1. CsNaZnS2 in #15, +3% uniaxial deformation along [100], cell otherwise fixed: SCAN+rVV10 calculated E_g 2.88 eV